| formula | symmetry | method | net spin moment (with spin-orbit coupling) [μB per formula unit] |
|---|---|---|---|
| Ba6PtN | P-31m | r2SCAN+rVV10 | 1.02 |
| Ba4Sc3UO12 | Im-3m | r2SCAN | 0.97 |
| Ag$_{3}$Pd$_{12}$Sb | P4/mmm, tetragonal | r2SCAN | 0.93 |
| IrBa$_{6}$O | P$\bar{3}$1m, trigonal | r2SCAN+rVV10 | 0.39 |